r²SCAN run on LiNd(SO4)2 (No. 2) finished: E_f = -2.22 eV/atom
r²SCAN run on Ti3Ir3Al2 (No. 166) finished: E_f = -0.73 eV/atom
r²SCAN run on NaYP2O7 (No. 11) finished: E_f = -2.86 eV/atom
r2SCAN+rVV10 run on Hg8Cd3VTe12 (No. 1) finished: E_f = -0.24 eV/atom